First-principles data

PBEsol ΔSCF on HSE06 geometries gives a Hf atom (bonded to 5 O at 2.01 to 2.26 Å; 2.0 Å from the defect's centre; 2.1 Å into the amorphous HfO2 from the interface) at an O vacancy (charge +1; spin moment 1 μB; 3.1 Å into the amorphous HfO2 from the interface) in a stack of a-HfO2/a-Al2O3 stack (remark: atoms' shifts narrowly missed their lab check; one small model of the interface; the frozen core made Hf's shifts 21% too large in test molecules) an initial-state (IS) core-level shift ΔEIS of Hf 4f, with the mean binding energy inside the defect-free amorphous HfO2 taken as zero of 0.65 eV and a final-state shift ΔEFS(Hf 4f) vs. the mean line inside a-HfO2 without the defect of -0.38 eV.